Calculated properties

EuNiSnGe2 [#107] | rMS-RPBEl (remark: doubtful: it includes the strain energy of another functional's geometry) | formation energy: -0.51 eV per atom
LuTaS4 [#13] | GGA-PBEsol | formation energy: -1.33 eV per atom
V2B [#140] | AM05 (remark: doubtful: it includes the strain energy of another functional's geometry) | formation energy: -0.63 eV per atom
YAgO3 [R-3c] | GGA-PBEsol | formation energy: -1.74 eV per atom
V2Nb2O7 [C2/m] | GGA-PBEsol (remark: doubtful) | formation energy: -2.35 eV per atom
MgVPO6 [#8] | RPA@r²SCAN | formation energy: -2.43 eV per atom
CaNiSi2 [#194] | PET-OMat-S (machine-learned potential) | formation energy: -0.56 eV per atom
GdCr2Ge2 [#139] | rMS-RPBEl | formation energy: -0.45 eV per atom